{"compound": "ZnInGaS4(1 0 0) slab", "space_group": "I-4", "method": "band alignment in G0W0 (on r²SCAN's bands)", "ionisation energy of the most stable surface (G₀W₀) [eV]": 8.35, "depth of the G0W0 quasiparticle conduction band edge below the vacuum level [eV]": 4.85}